Simulation summary

Q: What does SOGGA give for orthorhombic ordered Ba0.5Sr0.5RhCoAs2 in C222, No. 21?
A: The electronic DOS in a window of about ±0.4 eV centered on the Fermi energy is 0.723 states/eV per atom and the energy of mixing ΔE_mix (reference states: SrRhCoAs2 and BaRhCoAs2, both in space group I-4m2) is 5.154 meV atom⁻¹.

Task: estimate the PBEsol result for orthorhombic ZnAg2SiS2Te2 in Fmm2, No. 42.
Answer: incompressibility 58 GPa

Q: What does LDA give for rhombohedral Pb3SrS4 in R-3m, No. 166?
A: The calculated Eg is 0.66 eV.

Q: What does PBEsol give for KRb3Zn2Se4 in Cm?
A: The speed of sound (shear waves, polycrystal) is 1.566 km/s and the Debye temperature from elastic constants is 166.4 K.

Q: What does PBEsol give for rhombohedral IrNaS2 in R-3m, No. 166 (remark: doubtful: two programs disagree under PBEsol)?
A: The κph ∥ c at room temperature is 1.773 W/(m K).

Q: What does MACE-MPA-0 (machine-learned potential) give for cubic TaHfF6 in Fm-3m, No. 225 (remark: without LO-TO splitting)?
A: The highest optical phonon frequency at Γ is 446 cm^-1.

Task: estimate the HSE06 result for orthorhombic W2MoZrN2 in Amm2, No. 38.
Answer: cell volume per atom 13.0 Å3/atom

Task: estimate the r2SCAN result for cubic PbCa3F8 in Pm-3m, No. 221 (+1.6% (001) biaxial strain).
Answer: minimum optical phonon frequency ω_min at the Γ point (imaginary modes negative) 91.85 cm^-1, average ε∞ 2.437, directionally averaged long-wavelength refractive index 1.561 and birefringence (ne − no) -0.009

Q: What does r2SCAN give for AgFeSb in P4/nmm?
A: The minimum optical phonon frequency ω_min at the Γ point (imaginary modes negative) is 50.86 cm^-1.

Task: estimate the LDA result for GaAl3As3Sb in R3m.
Answer: ΔHf -0.33 eV per atom

Q: What does r2SCAN give for Si7C in Cm?
A: The ΔHf is 0.21 eV per atom.

Q: What does PET-MAD-S 1.6 (machine-learned potential) give for HfZrO4 in P21/c?
A: The cell volume per atom is 12.7 Å3/atom.

Task: estimate the r2SCAN result for rhombohedral Cd5ZnO6 in R32, No. 155.
Answer: cell volume per atom 14.7 Å3/atom

Q: What does LDA give for rhombohedral Ca2RbBO3Br2 in R32, No. 155?
A: The cell volume per atom is 27.8 Å3/atom.

Q: What does GAM give for cubic AlAgPdHf in F-43m, No. 216 (P = 5 GPa)?
A: The calculated Eg is 0.00 eV.

Task: estimate the HSE06 result for orthorhombic CuPdRhZr in Pmmm, No. 47.
Answer: electronic DOS in a window of about ±0.2 eV centered on the Fermi energy 0.157 states/eV per atom, Fermi-surface average of vF 5.107 10⁵ m/s, polycrystalline shear modulus in the Voigt-Reuss-Hill approximation 82.06 GPa, Young's modulus E in the Hill approximation 213.9 GPa, isotropic Poisson ratio (VRH) 0.303 and longitudinal sound speed in the polycrystalline material 5.377 km/s

Task: estimate the OFR2 result for tetragonal Rh2FeMn3 in P4/mmm, No. 123.
Answer: cell volume per atom 12.7 Å3/atom

Q: What does HSE06 give for Mg3ZnTe4 in P-43m (+1.5% biaxial strain in the (111) plane)?
A: The calculated direct band gap is 2.595 eV.

Q: What does r2SCAN give for orthorhombic AlIn2BSb4 in Amm2, No. 38?
A: The electronic DOS in a window of about ±0.2 eV centered on the Fermi energy is 0.043 states/eV per atom.

Q: What does PBEsol give for tetragonal InAgGeS4 in I-4, No. 82?
A: The average electron effective mass is 0.22 mₑ.

Task: estimate the PET-OMat-S (machine-learned potential) result for monoclinic Cu2AuPd2 in C2/m, No. 12.
Answer: incompressibility 150 GPa

Q: What does PBEsol+SOC give for orthorhombic copper(II) metasilicate (CuSiO3) in Pmma, No. 51 (-1% (001) biaxial strain) (remark: not the ground state)?
A: The magnetic moment per atom is 0.20 μB per atom.

Task: estimate the MACE-MPA-0 (machine-learned potential) result for tetragonal Al2Nb2Ti in P4/mbm, No. 127.
Answer: ΔHf -0.26 eV per atom

Task: estimate the HSE06 result for cubic RhRuP in F-43m, No. 216.
Answer: ΔHf -0.72 eV per atom